crystal, space group, system, theory, remark, result
low quartz (SiO2), -, "complex formed by gallium replacing silicon and an interstitial hydrogen atom, charge 0, atom: O with 1 Si at 1.59 Å and 1 Ga at 1.77 Å, 1.8 Å from the defect", PBEsol ΔSCF on r2SCAN geometries, such values missed their lab check, O 1s core-level shift (CLS) referenced to the ideal bulk crystal -1.05 eV
Al2O3 on Ga-terminated GaAs(001), -, O atom (bonded to 1 Ga at 1.85 Å and 2 Al at 1.88 to 1.92 Å; 1.1 Å into the amorphous Al2O3 from the interface) in a stack, r2SCAN ΔSCF on HSE06 geometries, atoms' shifts narrowly missed their lab check; one small model of the interface, O 1s XPS peak shift towards higher binding energy from the average position inside the amorphous Al2O3 -1.10 eV
a-HfO2/a-SiO2 stack, -, O atom (bonded to 2 Si at 1.70 to 1.71 Å and 1 Hf at 2.33 Å; 1.4 Å into the amorphous SiO2 from the interface) in a stack, PBEsol ΔSCF on HSE06 geometries, atoms' shifts narrowly missed their lab check; one small model of the interface; includes this model's interface dipole, "O 1s XPS peak shift towards higher binding energy from the average position inside the amorphous HfO2 2.04 eV; O 1s binding energy shift without final-state screening, measured from the average line inside the amorphous HfO2 1.10 eV; final-state screening component of the O 1s XPS shift from the mean line in the bulk-like region of the amorphous HfO2 0.94 eV"
a-InGaZnO (In:Ga:Zn = 2:1:1), -, "O atom (neighbours In at 2.09 Å (which has 5 O), In at 2.16 Å (6 O), Zn at 2.33 Å (5 O), In at 2.38 Å (6 O); 2.59 Å from the defect) at interstitial H (charge -1; as H on metal; nearest metals Ga at 1.6 Å, Zn at 2.4 Å, In at 2.7 Å, In at 3.3 Å and In at 3.3 Å)", HSE06 ΔSCF on r2SCAN geometries, "not checked against measurements; a learned potential made the glass; usually not the lowest form at this charge; without the cell's charged background, about 0.2 eV higher per unit of positive charge", XPS chemical shift ΔE_b of the O 1s level relative to its mean in the defect-free film -0.96 eV
rutile SnO2, "P42/mnm, #136", "palladium replacing tin, charge 0, atom: O with 1 Pd at 2.02 Å and 2 Sn at 2.07 Å, 2.0 Å from the defect", HSE06 ΔSCF on r2SCAN geometries, such values missed their lab check, O 1s core-level shift (CLS) referenced to the ideal bulk crystal -0.09 eV
a-InGaZnO (In:Ga:Zn = 2:1:2), -, "O atom (neighbours Ga at 1.97 Å (which has 3 O), Zn at 2.01 Å (4 O), In at 2.15 Å (4 O), In at 2.32 Å (6 O); 2.5 Å from the defect) at an O vacancy (charge 0; the missing O was bonded to 1 In, 1 Ga and 1 Zn; nearest metals Ga at 1.5 Å, Zn at 1.6 Å, In at 2.2 Å, Zn at 3.3 Å and Zn at 3.4 Å)", HSE06 ΔSCF on r2SCAN geometries, not checked against measurements; a learned potential made the glass, XPS chemical shift ΔE_b of the O 1s level relative to its mean in the defect-free film 0.13 eV
a-HfO2/a-InGa3Zn2O8 stack, -, O atom (bonded to 2 Ga at 1.87 to 1.96 Å and 1 In at 2.24 Å; 2.7 Å from the defect's centre; 2.5 Å into the amorphous InGa3Zn2O8 from the interface) at an O vacancy (charge 0; 2.5 Å into the amorphous InGa3Zn2O8 from the interface) in a stack, r2SCAN ΔSCF on HSE06 geometries, atoms' shifts narrowly missed their lab check; one small model of the interface, O 1s binding energy shift with respect to the same atom without the defect 0.09 eV
SiO2 on Si(001) (model 3), -, O atom (bonded to 2 Si at 1.61 to 1.64 Å with an angle of 166°; 1.6 Å from the defect's centre; 0.3 Å into the amorphous SiO2 from the interface) at a Si dangling bond (backed by two Si and one O) (charge 0; spin moment 1 μB; 0.8 Å into the Si from the interface) in a stack, r2SCAN ΔSCF on HSE06 geometries, atoms' shifts narrowly missed their lab check; one small model of the interface; the mean of any spin-split line, O 1s binding energy shift with respect to the same atom without the defect -0.03 eV
ordered Hf0.5Zr0.5O2, "Pc, #7", "complex formed by aluminum replacing zirconium and an interstitial hydrogen atom, polar orthorhombic phase, Hf and Zr in alternate (001) planes, charge -2, atom: O with 1 Al at 2.00 Å, 2 Hf at 2.10 to 2.24 Å and 1 Zr at 2.39 Å, 2.0 Å from the defect", HSE06 ΔSCF on r2SCAN geometries, such values missed their lab check, ΔE_B(O 1s) relative to the same site in the perfect lattice -0.58 eV; O 1s core-level binding energy shift relative to the average over O sites in the perfect crystal -0.35 eV
amorphous InZnO_x (In/Zn = 1/2), -, "O atom (neighbours Zn at 1.91 Å (which has 4 O), Zn at 1.96 Å (4 O), Zn at 2.00 Å (4 O), In at 2.18 Å (5 O)), quenched, defect-free, sample ID 1", LAK ΔSCF on r2SCAN geometries, not checked against measurements; a learned potential made the glass, XPS chemical shift ΔE_b of the O 1s level relative to its mean in the defect-free film -0.14 eV
a-InGaZnO4 cooled at a rate of 3 × 10¹² K/s, -, "O atom (neighbours Ga at 1.82 Å (which has 4 O), Ga at 1.88 Å (4 O), In at 2.22 Å (6 O); 1.54 Å from the defect) at an O vacancy holding one H (charge +1; as H on metal; the missing O was bonded to 2 Ga and 1 Zn; nearest metals Ga at 1.8 Å, Ga at 2.0 Å, Zn at 2.7 Å, Zn at 2.9 Å and Zn at 3.2 Å)", HSE06 ΔSCF on r2SCAN geometries, "not checked against measurements; a learned potential made the glass; without the cell's charged background, about 0.2 eV higher per unit of positive charge", XPS chemical shift ΔE_b of the O 1s level relative to its mean in the defect-free film 0.62 eV
OH-terminated m-ZrO2(-111) (4.5 bridging OH nm⁻²), -, "O atom (bonded to H and C; donating an H bond to O) of intact adsorbed acetic acid, coverage = 0.75/nm2", HSE06 ΔSCF on r2SCAN+rVV10 geometries, "not checked against measurements; at best metastable, as a reacted form is lower; a bond of the surface opens", O 1s CLS vs. gaseous AcOH (O site bonded to H and C) -2.54 eV
C, Fd-3m, "O on C's site, charge -2, atom: O with 2 C at 1.37 Å, part of the defect", HSE06 ΔSCF on r2SCAN geometries, such values missed their lab check, O 1s XPS chemical shift vs. interstitial O (q = 0) -2.18 eV
a-InGaZnO (In:Ga:Zn = 2:3:1), -, "O atom (neighbours Ga at 1.90 Å (which has 3 O), Ga at 1.93 Å (5 O), In at 2.32 Å (3 O), In at 2.33 Å (5 O); 2.24 Å from the defect) at an O vacancy holding one H (charge -1; as H on metal; the missing O was bonded to 2 In and 1 Ga; nearest metals Ga at 1.8 Å, In at 2.2 Å, In at 2.2 Å, Ga at 3.4 Å and In at 3.5 Å)", LAK ΔSCF on r2SCAN geometries, "not checked against measurements; a learned potential made the glass; it may ionize in a larger cell; metals trap two of the electrons, and in HSE06 such forms are almost never as stable as charge +1; includes a lasting rearrangement of the glass; without the cell's charged background, about 0.2 eV higher per unit of positive charge", XPS chemical shift ΔE_b of the O 1s level relative to its mean in the defect-free film 0.46 eV
"hydroxylated monoclinic HfO2(-111), with 2.3 terminal OH and 2.3 bridging OH per nm²", -, "O atom (in C2H7HfNO; bonded to H and Hf) of the adsorbed product of the step (O)2Hf(NMe2)2* + H2O → (O)2Hf(NMe2)(OH)* + HNMe2 (earlier: Hf(NMe2)4 binds at O-H and loses NMe2 as HNMe2, then the grafted group loses NMe2 as HNMe2 to another O-H), coverage 0.76 per nm²", HSE06 ΔSCF on r2SCAN+rVV10 geometries, not checked against measurements; the product may have lower forms, ΔE_B(O 1s) relative to O bound to 2 H in H2O(g) -3.29 eV
a-InGaZnO (In:Ga:Zn = 1:1:2), -, "O atom (of a hydroxyl; neighbours In at 2.08 Å (which has 5 O), In at 2.28 Å (4 O), Zn at 2.29 Å (5 O); H at 0.986 Å; 0.99 Å from the defect) at interstitial H (charge -1; as a hydroxyl; nearest metals Zn at 2.3 Å, In at 2.5 Å, In at 2.8 Å, Zn at 2.8 Å and Ga at 3.1 Å)", HSE06 ΔSCF on r2SCAN geometries, "a learned potential made the glass; it may ionize in a larger cell; metals trap two of the electrons, and in HSE06 such forms are almost never as stable as charge +1; includes a lasting rearrangement of the glass; without the cell's charged background, about 0.2 eV higher per unit of positive charge", XPS chemical shift ΔE_b of the O 1s level relative to its mean in the defect-free film 1.09 eV
amorphous Al2O3 on amorphous InGaZn4O7, -, O atom (bonded to 1 H at 0.96 Å and 2 Al at 1.79 to 1.81 Å; bonded to the added H; 4.3 Å into the amorphous Al2O3 from the interface) at an O vacancy with added 2 H (charge +2; 1.4 Å into the amorphous Al2O3 from the interface) in a stack, HSE06 ΔSCF, atoms' shifts narrowly missed their lab check; one small model of the interface; includes a wider rearrangement of the stack, O 1s binding energy shift with respect to the same atom without the defect 2.81 eV
Pt(111)/a-HfO2/Pt(111), -, O atom (bonded to 4 Hf at 2.07 to 2.37 Å; 3.1 Å into the amorphous HfO2 from the electrode's outer plane) in a stack, PBEsol ΔSCF on r2SCAN geometries, "atoms' shifts narrowly missed their lab check; one small model of the interface; the stack has a lower, rebuilt form; the shift's zero is unsure by a few tenths of an eV", "O 1s XPS chemical shift referenced to the average binding energy of amorphous HfO2 sites 3 to 5.5 Å from the metal 0.16 eV; initial-state O 1s binding-energy shift, referenced to the average in the a-HfO2 at 3–5.5 Å from the metal 0.37 eV; final-state contribution to the O 1s core-level shift relative to the mean line in amorphous HfO2 3 to 5.5 Å from the metal -0.21 eV"
amorphous HfO2 on amorphous In2O3, -, O atom (bonded to 1 H at 0.97 Å and 2 In at 2.17 to 2.18 Å; bonded to the added H; 5.6 Å into the amorphous In2O3 from the interface) at an O vacancy with added 2 H (charge +4; 2.1 Å into the amorphous In2O3 from the interface) in a stack, PBEsol ΔSCF on HSE06 geometries, atoms' shifts narrowly missed their lab check; one small model of the interface; the passivant doesn't stay bonded at the defect, "O 1s chemical shift from the average binding energy in the bulk-like region of the amorphous In2O3 in the absence of the defect 2.25 eV; initial-state part of ΔE_B(O 1s) w.r.t. the mean E_B of interior sites in amorphous In2O3 with the defect absent 1.45 eV; final-state term in ΔE_B(O 1s), taking the interior mean of the defect-free amorphous In2O3 as zero 0.80 eV"
Al2SiO5/GaN(0001) interface, -, O atom (bonded to 1 Si at 1.59 Å and 1 Ga at 1.84 Å with an angle of 145°; 1.0 Å into the amorphous Al2SiO5 from the interface at the Ga face (0001) of GaN) in a stack, r2SCAN ΔSCF on HSE06 geometries, atoms' shifts narrowly missed their lab check; one small model of the interface, O 1s XPS peak shift towards higher binding energy from the average position inside the amorphous Al2SiO5 -1.19 eV
clean (0001) surface of ruthenium, -, "O atom (bonded to C, and to Ru of the surface; accepting an H bond from O) of intact adsorbed hexafluoroacetylacetone (enol), coverage = 0.99/nm2", PBEsol ΔSCF on r2SCAN+rVV10 geometries, not checked against measurements, "core-level O 1s binding-energy shift (relative to O bonded to C in gaseous Hhfac, after adding the adsorbate-free surface's work function) -3.09 eV"
a-Al2O3/a-In3GaZn2O8 stack, -, "O atom (bonded to 1 H at 0.98 Å, 1 Al at 1.97 Å and 1 In at 2.06 Å; bonded to the added H; 2.0 Å into the amorphous In3GaZn2O8 from the interface) at an O vacancy with added H (charge +3; 2.2 Å into the amorphous In3GaZn2O8 from the interface) in a stack", r2SCAN ΔSCF on HSE06 geometries, atoms' shifts narrowly missed their lab check; one small model of the interface; includes a wider rearrangement of the stack; atoms move off their sites; the passivant doesn't stay bonded at the defect, O 1s chemical shift from the average binding energy in the bulk-like region of the amorphous In3GaZn2O8 in the absence of the defect 2.45 eV
amorphous In-Ga oxide (In:Ga = 1:1), -, "O atom (of a hydroxyl; neighbours In at 2.13 Å (which has 6 O), In at 2.16 Å (5 O), Ga at 2.28 Å (6 O); H at 0.985 Å; 0.99 Å from the defect) at interstitial H (charge +1; as a hydroxyl; nearest metals In at 2.6 Å, Ga at 2.8 Å, In at 2.8 Å, Ga at 3.0 Å and Ga at 3.0 Å)", r2SCAN ΔSCF, "a learned potential made the glass; without the cell's charged background, about 0.2 eV higher per unit of positive charge", XPS chemical shift ΔE_b of the O 1s level relative to its mean in the defect-free film 1.45 eV
a-InGaZnO (In:Ga:Zn = 3:1:1), -, "O atom (of a hydroxyl; neighbours Ga at 1.94 Å (which has 4 O), Zn at 2.06 Å (4 O); H at 0.972 Å; 0.97 Å from the defect) at interstitial H (charge +1; as a hydroxyl; nearest metals Ga at 2.4 Å, Zn at 2.7 Å, Zn at 2.8 Å, Zn at 2.9 Å and Ga at 3.0 Å)", r2SCAN ΔSCF, "a learned potential made the glass; without the cell's charged background, about 0.2 eV higher per unit of positive charge", XPS chemical shift ΔE_b of the O 1s level relative to its mean in the defect-free film 1.87 eV